Relaxed structures from a DFT study of Te on P's site at the P core of the 30° Shockley partial in InP (F-43m)

They can include metastable forms and reference structures, such as a clean host or a free molecule. Learned potentials proposed many of the starting structures, and made any amorphous part.

The defect in the dipole's cell (In288P287Te, net moment 1 μB), relaxed in r2SCAN:
576
Lattice="22.3452 -20.4671 0.9988 21.172 20.4671 -0.9253 0 0 16.707" pbc="T T T"
P 13.008 9.792 -0.405
In 27.553 7.219 -0.255
P 27.516 9.775 -0.255
In 15.439 10.634 -0.274
In 29.91 10.648 -0.339
P 17.902 6.389 -0.229
P 25.146 6.374 -0.195
In 20.321 7.228 -0.192
P 20.288 9.783 -0.206
In 22.702 10.627 -0.2
P 15.466 13.194 -0.247
P 22.699 13.183 -0.159
In 17.891 14.042 -0.169
In 25.106 14.03 -0.194
In 25.222 3.819 -0.136
P 17.962 16.599 -0.073
P 25.13 16.584 -0.108
In 20.385 17.466 -0.05
In 15.832 0.427 0.015
In 22.941 0.416 0.021
P 13.486 -0.46 0.07
In 27.996 -2.978 0.234
In 13.524 -3.013 0.268
P 30.529 -7.226 0.392
P 32.974 -3.74 0.368
In 11.179 -6.554 0.473
In 32.949 -6.317 0.483
P 11.209 -4.046 0.469
P 8.74 -7.279 0.625
In 6.353 -3.024 0.727
In 35.414 -2.926 0.851
P 6.428 -0.47 0.888
In 4.092 0.428 1.006
P 42.952 -0.442 1.107
In 6.727 3.88 1.106
In 40.56 0.424 1.172
P 4.346 2.985 1.241
P 35.615 -0.396 1.283
P 6.915 6.404 1.413
In 35.923 3.885 1.52
P 9.958 -0.663 1.582
P 35.969 6.435 1.558
In 9.37 7.203 1.602
P 11.928 2.912 1.708
P 33.519 3.126 1.69
In 31.147 7.287 1.703
P 31.132 9.832 1.731
In 11.797 10.678 1.662
In 14.339 3.821 1.828
P 14.254 6.383 1.764
P 28.764 6.386 1.828
In 16.68 7.231 1.849
P 16.658 9.789 1.825
In 26.316 10.627 1.841
In 28.827 3.826 1.889
P 21.529 6.377 1.903
In 23.941 7.223 1.893
P 23.907 9.779 1.885
In 19.08 10.634 1.881
P 19.092 13.192 1.923
P 26.308 13.182 1.881
In 21.507 14.044 1.939
P 31.261 -0.454 1.978
P 19.19 2.976 1.95
P 26.429 2.969 1.957
In 21.602 3.822 1.967
P 21.563 16.602 2.035
In 23.976 17.464 2.006
P 24.177 -0.441 2.105
In 12.208 0.371 2.108
In 19.342 0.425 2.122
In 26.576 0.416 2.069
P 16.941 -0.426 2.164
P 19.523 -17.484 2.303
In 21.927 -16.618 2.257
P 22.001 -14.061 2.338
In 24.412 -13.205 2.338
In 21.993 -6.39 2.336
P 21.928 -3.836 2.256
In 17.092 -2.98 2.286
In 24.34 -2.991 2.267
In 33.505 0.66 2.333
In 17.197 -13.192 2.398
P 17.201 -10.638 2.422
P 24.443 -10.648 2.372
In 19.607 -9.791 2.373
In 26.861 -9.801 2.419
P 19.583 -7.237 2.351
P 26.855 -7.244 2.384
In 14.747 -6.396 2.435
P 14.697 -3.84 2.381
P 29.232 -3.838 2.355
In 31.651 -2.95 2.393
In 29.277 -6.393 2.46
In 9.968 -3.076 2.476
P 31.728 -10.688 2.563
In 12.376 -9.818 2.562
P 12.356 -7.27 2.598
P 34.162 -7.216 2.6
In 7.535 -6.422 2.721
In 36.598 -6.396 2.829
P 7.556 -3.872 2.792
P 36.655 -3.839 2.921
In 7.898 0.042 2.942
In 39.102 -3.009 3.021
P 2.964 -0.438 3.111
P 39.365 -0.46 3.242
In 0.576 0.432 3.164
In 36.975 0.372 3.352
Te 8.152 2.917 3.43
P 37.094 2.956 3.572
P 10.615 6.369 3.739
In 34.774 7.267 3.663
In 10.882 3.829 3.808
In 32.379 3.986 3.806
P 32.345 6.514 3.795
In 13.041 7.254 3.836
P 13.019 9.816 3.774
In 29.927 10.657 3.831
In 27.559 7.236 3.917
P 27.526 9.791 3.92
In 15.447 10.652 3.903
P 15.459 13.211 3.931
P 15.539 2.971 3.97
P 30.036 2.967 3.963
In 17.965 3.818 4.025
In 25.221 3.823 4.037
P 17.894 6.376 3.951
P 25.154 6.379 3.979
In 20.314 7.222 3.987
P 20.288 9.779 3.971
In 22.702 10.629 3.977
P 22.708 13.187 4.018
In 17.885 14.047 4.013
In 25.118 14.037 3.983
In 30.122 0.388 4.105
P 22.819 2.971 4.062
P 17.941 16.603 4.117
P 25.163 16.597 4.075
In 20.361 17.466 4.132
P 27.733 -0.452 4.194
P 20.582 -0.437 4.195
In 15.664 0.421 4.221
In 22.976 0.419 4.183
P 23.122 -17.475 4.345
In 20.717 -2.988 4.337
P 13.227 -0.439 4.332
In 18.31 -16.629 4.398
In 25.534 -16.598 4.355
P 25.617 -14.047 4.439
In 20.792 -13.207 4.431
P 23.208 -7.242 4.431
In 18.376 -6.394 4.441
P 18.316 -3.84 4.364
P 25.564 -3.845 4.374
In 27.983 -2.993 4.417
P 18.387 -14.066 4.473
In 28.036 -13.205 4.499
P 20.812 -10.648 4.46
P 28.091 -10.645 4.518
In 16 -9.797 4.52
In 23.223 -9.798 4.456
P 15.974 -7.246 4.504
In 25.625 -6.398 4.46
P 32.988 -3.728 4.543
In 13.472 -2.993 4.458
P 13.603 -10.657 4.617
In 30.519 -9.793 4.63
P 30.533 -7.222 4.568
In 11.12 -6.37 4.666
In 32.952 -6.31 4.659
P 11.061 -3.787 4.677
P 8.735 -7.259 4.796
In 6.404 -3.034 4.938
In 35.454 -2.969 5.022
P 6.612 -0.469 5.11
In 33.591 0.653 5.131
In 4.215 0.422 5.186
P 42.875 -0.441 5.299
In 40.484 0.427 5.375
P 4.388 2.989 5.45
P 35.836 -0.472 5.486
P 6.921 6.454 5.617
In 6.751 3.93 5.713
In 35.949 3.892 5.677
P 35.978 6.44 5.738
In 9.38 7.224 5.811
In 11.8 10.685 5.844
P 33.563 3.103 5.863
P 14.245 6.371 5.949
In 31.141 7.296 5.901
P 31.13 9.838 5.911
P 11.906 2.895 5.992
In 28.816 3.831 6.029
P 28.758 6.39 6
In 16.674 7.225 6.028
P 16.655 9.784 6
In 26.314 10.618 6.018
P 19.199 2.976 6.125
P 26.42 2.97 6.129
In 14.336 3.807 6.056
In 21.61 3.822 6.142
P 21.532 6.376 6.079
In 23.943 7.22 6.067
P 23.905 9.776 6.061
In 19.078 10.629 6.058
P 19.093 13.187 6.096
P 26.301 13.172 6.062
In 21.507 14.042 6.112
P 31.468 -0.382 6.181
P 21.56 16.6 6.203
In 23.968 17.471 6.174
P 16.977 -0.439 6.264
P 24.152 -0.445 6.294
In 19.37 0.425 6.259
In 26.541 0.416 6.268
In 21.909 -16.613 6.436
P 21.926 -3.839 6.439
In 17.104 -2.992 6.442
In 24.338 -2.994 6.447
P 19.503 -17.481 6.479
P 21.995 -14.056 6.516
In 24.406 -13.193 6.531
P 24.444 -10.638 6.549
P 19.583 -7.238 6.533
In 21.993 -6.393 6.515
P 14.714 -3.861 6.515
P 29.258 -3.814 6.528
In 12.105 0.372 6.524
In 17.205 -13.19 6.573
P 17.204 -10.637 6.604
In 19.61 -9.792 6.553
In 26.864 -9.791 6.597
P 26.865 -7.233 6.559
In 14.76 -6.416 6.594
In 29.289 -6.375 6.635
In 31.68 -2.905 6.569
P 31.731 -10.673 6.741
In 12.378 -9.832 6.7
P 12.366 -7.286 6.692
P 34.161 -7.211 6.778
In 7.533 -6.463 6.91
In 9.929 -3.106 6.896
In 36.596 -6.397 7.021
P 7.533 -3.918 7.013
P 36.643 -3.842 7.13
In 39.081 -2.992 7.211
P 2.955 -0.431 7.238
In 0.57 0.435 7.305
In 7.658 0.427 7.272
P 39.303 -0.441 7.466
In 36.912 0.453 7.607
P 8.093 2.95 7.647
P 9.927 -0.628 7.73
P 37.093 3.007 7.763
In 34.763 7.273 7.838
P 10.582 6.334 7.922
In 10.57 3.761 7.972
In 32.363 3.901 7.953
P 32.353 6.454 7.96
In 13.011 7.225 8.016
P 13.008 9.795 7.951
In 29.914 10.637 8.014
P 29.998 3 8.128
P 17.904 6.39 8.128
In 27.553 7.217 8.098
P 20.289 9.785 8.149
P 27.517 9.773 8.099
In 15.439 10.635 8.081
P 15.465 13.194 8.108
In 30.177 0.453 8.21
P 15.585 2.974 8.16
P 22.819 2.968 8.242
In 17.994 3.839 8.204
In 25.224 3.819 8.217
P 25.147 6.374 8.158
In 20.323 7.23 8.163
In 22.703 10.629 8.154
P 22.701 13.185 8.195
In 17.889 14.042 8.186
In 25.108 14.032 8.16
P 25.128 16.588 8.249
P 27.784 -0.435 8.341
P 17.955 16.599 8.283
In 20.376 17.466 8.309
P 20.549 -0.434 8.379
In 15.869 0.434 8.369
In 22.949 0.415 8.37
P 23.104 -17.473 8.52
In 25.513 -16.603 8.539
P 18.302 -3.836 8.544
P 25.576 -3.836 8.548
In 20.707 -2.986 8.514
P 13.529 -0.489 8.454
In 18.321 -16.617 8.585
P 25.623 -14.046 8.614
In 20.794 -13.203 8.614
P 20.817 -10.645 8.638
In 23.228 -9.793 8.638
P 23.214 -7.238 8.609
In 18.367 -6.392 8.619
In 25.632 -6.391 8.636
In 13.554 -3.045 8.629
In 27.996 -2.978 8.586
P 18.389 -14.058 8.654
In 28.04 -13.178 8.709
P 28.085 -10.624 8.705
In 15.987 -9.8 8.698
P 15.962 -7.244 8.686
P 30.529 -7.219 8.746
P 32.973 -3.737 8.723
P 13.58 -10.64 8.793
In 30.518 -9.788 8.811
In 11.182 -6.572 8.828
In 32.949 -6.314 8.839
P 11.23 -4.055 8.827
P 8.743 -7.29 8.978
In 6.347 -3.015 9.103
In 35.413 -2.924 9.206
P 6.383 -0.45 9.271
In 4.05 0.467 9.373
P 42.933 -0.443 9.477
In 40.545 0.426 9.533
P 35.615 -0.394 9.637
P 4.399 3.006 9.615
In 6.853 3.834 9.714
P 6.919 6.394 9.789
In 35.921 3.884 9.874
P 35.968 6.434 9.912
P 9.981 -0.641 9.979
P 33.517 3.126 10.044
In 9.357 7.218 9.982
In 11.797 10.679 10.021
P 11.901 2.923 10.081
P 14.251 6.385 10.12
In 31.148 7.282 10.056
P 31.135 9.826 10.085
In 14.315 3.828 10.203
In 28.828 3.825 10.242
P 28.764 6.384 10.181
In 16.678 7.231 10.206
In 23.944 7.225 10.247
P 16.657 9.788 10.179
P 23.909 9.781 10.239
In 19.078 10.634 10.236
In 26.317 10.626 10.194
P 26.31 13.182 10.233
P 31.261 -0.453 10.332
P 19.201 2.977 10.31
P 26.43 2.969 10.31
In 21.611 3.825 10.322
P 21.532 6.379 10.258
P 19.092 13.191 10.277
In 21.507 14.043 10.294
In 26.578 0.416 10.423
P 21.562 16.601 10.389
In 23.972 17.466 10.363
P 16.975 -0.432 10.508
P 24.178 -0.44 10.458
In 12.259 0.401 10.456
In 19.367 0.426 10.472
In 21.913 -16.613 10.621
P 21.93 -3.836 10.61
In 17.112 -2.986 10.637
In 24.342 -2.99 10.619
P 19.512 -17.482 10.66
P 21.997 -14.056 10.696
In 24.41 -13.201 10.709
P 24.44 -10.644 10.73
In 19.607 -9.792 10.727
P 19.584 -7.237 10.705
P 26.852 -7.235 10.742
In 21.994 -6.39 10.689
P 14.723 -3.86 10.736
P 29.231 -3.835 10.71
In 31.651 -2.948 10.748
In 33.504 0.661 10.688
In 17.196 -13.193 10.752
P 17.201 -10.639 10.777
In 26.856 -9.789 10.785
In 14.761 -6.414 10.787
In 29.276 -6.389 10.816
In 9.972 -3.113 10.815
P 31.726 -10.677 10.919
In 12.381 -9.833 10.911
P 12.369 -7.286 10.943
P 34.162 -7.215 10.955
In 7.54 -6.439 11.074
P 7.566 -3.888 11.135
In 36.597 -6.397 11.184
In 7.834 0.413 11.188
P 36.653 -3.839 11.277
In 39.099 -3.009 11.378
P 2.955 -0.44 11.472
In 0.57 0.435 11.527
P 39.358 -0.461 11.603
In 36.97 0.373 11.71
P 8.152 2.92 11.75
P 37.087 2.957 11.929
In 34.774 7.266 12.018
In 10.611 3.733 12.115
P 10.588 6.317 12.081
P 13.008 9.792 12.126
In 32.378 3.986 12.161
P 32.345 6.514 12.151
In 13.007 7.22 12.189
In 29.93 10.652 12.184
P 15.543 2.973 12.321
P 30.035 2.967 12.318
P 17.897 6.379 12.305
P 25.156 6.379 12.333
In 20.316 7.225 12.34
In 27.56 7.235 12.271
P 20.291 9.783 12.325
P 27.527 9.79 12.274
In 15.435 10.64 12.257
In 22.705 10.633 12.33
P 15.455 13.202 12.284
In 25.128 14.048 12.336
P 22.824 2.971 12.417
In 17.966 3.823 12.378
In 25.225 3.823 12.391
P 22.717 13.192 12.37
In 17.881 14.042 12.367
P 25.189 16.609 12.418
P 27.731 -0.45 12.55
In 22.98 0.419 12.539
In 30.121 0.389 12.46
P 17.94 16.599 12.471
In 20.361 17.462 12.486
P 13.29 -0.447 12.64
P 20.587 -0.437 12.554
In 15.704 0.424 12.557
P 23.12 -17.473 12.698
In 25.54 -16.611 12.708
P 18.321 -3.841 12.724
P 25.562 -3.839 12.73
In 20.721 -2.988 12.693
In 18.301 -16.626 12.755
P 18.383 -14.064 12.829
P 25.624 -14.053 12.795
In 20.788 -13.204 12.789
P 20.808 -10.645 12.817
In 23.22 -9.794 12.813
P 23.205 -7.238 12.788
In 18.378 -6.394 12.796
In 25.622 -6.392 12.817
In 13.49 -3 12.801
In 27.982 -2.991 12.773
In 28.048 -13.204 12.868
P 28.089 -10.642 12.876
In 16.001 -9.799 12.877
P 15.977 -7.248 12.865
P 30.531 -7.219 12.923
P 32.987 -3.728 12.897
P 13.604 -10.66 12.973
In 30.516 -9.79 12.987
In 11.13 -6.385 13.004
In 32.952 -6.31 13.014
P 11.083 -3.807 13
P 8.741 -7.265 13.148
In 6.434 -3.006 13.266
In 35.453 -2.97 13.377
P 6.713 -0.445 13.362
In 4.28 0.422 13.501
In 33.589 0.654 13.487
P 42.874 -0.445 13.658
In 40.485 0.427 13.733
P 35.833 -0.473 13.843
P 4.44 2.98 13.774
In 6.884 3.805 13.811
P 6.932 6.373 13.945
In 35.947 3.894 14.035
P 35.976 6.442 14.095
In 9.364 7.208 14.138
P 33.561 3.103 14.218
In 11.796 10.677 14.194
P 11.863 2.899 14.271
P 14.242 6.369 14.296
In 31.14 7.299 14.257
P 31.129 9.841 14.268
In 14.287 3.803 14.382
In 28.816 3.832 14.384
P 21.533 6.377 14.432
P 28.759 6.391 14.355
In 16.668 7.223 14.379
In 23.944 7.221 14.421
P 16.654 9.783 14.352
P 23.906 9.776 14.414
In 19.076 10.629 14.411
In 26.314 10.62 14.371
P 19.096 13.187 14.448
P 26.303 13.173 14.415
P 31.466 -0.382 14.535
P 19.202 2.976 14.476
P 26.421 2.97 14.485
In 21.611 3.823 14.495
In 21.511 14.043 14.464
In 23.984 17.47 14.517
P 16.976 -0.435 14.623
In 19.367 0.425 14.617
In 26.539 0.417 14.624
P 21.572 16.602 14.552
P 24.149 -0.443 14.653
P 19.499 -17.481 14.831
In 21.903 -16.614 14.784
P 21.925 -3.837 14.798
In 17.099 -2.987 14.796
In 24.336 -2.991 14.804
In 12.084 0.37 14.763
P 21.994 -14.056 14.869
In 17.203 -13.187 14.93
In 24.406 -13.195 14.877
P 24.442 -10.638 14.903
In 19.607 -9.789 14.91
In 26.861 -9.786 14.949
P 19.58 -7.235 14.892
P 26.863 -7.229 14.914
In 14.756 -6.408 14.949
In 21.99 -6.39 14.872
P 14.709 -3.854 14.875
P 29.258 -3.814 14.883
In 31.679 -2.905 14.923
P 17.202 -10.634 14.963
P 12.364 -7.283 15.045
In 29.289 -6.375 14.99
P 31.729 -10.685 15.091
In 12.377 -9.828 15.054
P 34.16 -7.217 15.131
In 9.946 -3.1 15.201
In 7.535 -6.455 15.258
P 7.545 -3.914 15.343
In 36.594 -6.401 15.373
P 36.643 -3.845 15.483
In 39.082 -2.995 15.565
P 3.002 -0.433 15.558
In 0.607 0.429 15.642
In 7.73 0.391 15.582
P 39.303 -0.443 15.821
P 10.008 -0.644 15.916
P 8.111 2.935 15.908
In 36.913 0.453 15.962
P 37.095 3.007 16.118
In 34.761 7.28 16.195
In 10.579 3.743 16.294
In 32.363 3.904 16.309
P 10.586 6.321 16.254
P 32.353 6.457 16.316
In 13.01 7.221 16.363
P 15.576 2.971 16.481
P 29.998 3.001 16.483
In 17.983 3.836 16.545
In 30.176 0.454 16.564
P 22.816 2.968 16.597
P 20.538 -0.432 16.741
P 27.784 -0.435 16.696
In 25.523 -16.616 16.839
P 23.112 -17.478 16.855
In 18.323 -16.618 16.94
P 18.293 -3.83 16.903
P 25.576 -3.836 16.904
In 20.699 -2.984 16.871
P 18.39 -14.058 17.008
P 25.628 -14.058 16.955
In 20.794 -13.203 16.965
In 28.05 -13.198 17.01
P 20.817 -10.646 16.992
P 28.088 -10.641 17.043
In 23.227 -9.793 16.989
P 15.954 -7.235 17.045
P 23.214 -7.238 16.963
In 18.36 -6.386 16.976
In 25.631 -6.391 16.991
In 15.983 -9.791 17.055
P 13.576 -10.632 17.151
In 30.519 -9.798 17.158
